Computed values

* a 2-atom Zn cluster on bare wurtzite ZnO(10-10), lowest form found, unreacted with the surface: r²SCAN+rVV10 (remark: this method missed its lab check) E$_b$ = [n E$_{adatom}$/slab − E$_{cluster}$/slab − (n − 1) E$_{slab}$]/n -0.07 eV, reaction energy for cluster(N) → cluster(N−1) + isolated adatom, all adsorbed -0.14 eV, formation energy per atom relative to the bulk metal 0.66 eV, binding energy per atom relative to free atoms (positive = bound) 1.02 eV